First-principles data

formula  space group  case  theory  remark  substitution energy [eV]
CaSrBa2Te4  P2/m  Bi dopant on a Te site (next to 3 Ba, 2 Ca and 1 Sr), 1 of 16 replaced  HSE06  doubtful: it includes the strain energy of another functional's geometry  2.83